DFT results

When Li7SbO6 (#146) is calculated with r²SCAN, the modulus of rigidity (G) is 62 GPa and the Young's modulus E is 154 GPa.
When Ca2Hf3O8 (#12) (gap: HSE06, wavelength: 589, thickness: 500) is calculated with r²SCAN, the calculated Kane energy at the minimum direct band gap is 0.03 eV.
When AcHf2N3 (Immm) is calculated with r2SCAN, for the best-conducting or the mean polarisation (remark: above a zero of ε1 at 1.71 eV that is too damped to count), the lowest plasmon excitation energy (polarization-averaged or polarized along the best-conducting direction) is 13.51 eV.
When the (30-1) surface of Mg2Sn2As3P (C2) is calculated with r2SCAN+rVV10, the E_vac − E_VBM is 5.31 eV.
In the lab, CoO (fcc, Fm-3m) shows a density of 6.45 g/cm³. We ran HSE06 on zinc-blende CoO (F-43m) and found that its calculated minimum direct band gap is 2.49 eV, its calculated density is 5.26 g/cm3 and its decomposition energy (negative if stable) is -124 meV per atom.
We ran HSE06 on Ag2Cu2O3 (#141) (remark: with a line 92% as strong at 522 cm⁻¹) and found that its ν (strongest IR line, HSE06) is 495 cm⁻¹.
When HgIn2GeAs4 (#121) (temperature: 300, mass of: Hg, mass: 112.4) is calculated with Boltzmann equation in r2SCAN+rVV10, with Hg's mass set to 112.4, the r²SCAN BTE mode-averaged phonon linewidth normalized by frequency at room temperature with mass substitution on one element is 1.86 %, the relative coherence contribution to the lattice thermal conductivity at room temperature (BTE, r2SCAN, one element's mass changed) is 2.10 %, the four-phonon scattering fraction for heat-carrying modes at room temperature from the Boltzmann transport equation with r2SCAN and an altered atomic mass for one element is 24.8 % and the κ-weighted median phonon MFP at room temperature with mass substitution on one element (Boltzmann transport, r2SCAN meta-GGA) is 131.6 nm.
When MgBeSi2P4 (#82) is calculated with strained cells' stresses (r2SCAN), the longitudinal modulus M passed to AMSET is 157 GPa.
When NaInP2Se6 (#163) is calculated with r²SCAN, the ΔE_f is -0.53 eV/atom.
When LiSrBi (#62) is calculated with HSE06, the calculated energy band gap is 1.07 eV.
We ran r²SCAN on the (1 0 0) surface plane of CuAu-I-type GaSb0.5As0.5 and found that its specific surface energy is 0.59 J m-2.
When cubic BaZrO3 (Pm-3m) (gap: HSE06, wavelength: 589, thickness: 500) is calculated with an independent-particle absorption spectrum (r2SCAN, shifted to HSE06's gap), the calculated absorption onset relative to the band gap is 0.31 eV, the n at 589 nm is 2.07 and the optical anisotropy Δn (589 nm) is 0.000.